{"compound": "La2SnS5", "space_group": "Pbam", "system": "at 300 kelvin", "method": "r2SCAN", "κL along a [W m-1 K-1]": 1.5, "κL,b [W m-1 K-1]": 1.7, "lattice thermal conductivity along [001] [W m-1 K-1]": 3.4}
{"compound": "Al2SnO4", "space_group": "Ama2", "system": "at 300 kelvin", "method": "r2SCAN", "size of cubic forces relative to harmonic forces in per cent for classical thermal motion": 15, "percentage share of four-phonon interactions in the scattering of heat-conducting phonons": 13, "percent of lattice heat conduction due to interband phonon tunneling": 6}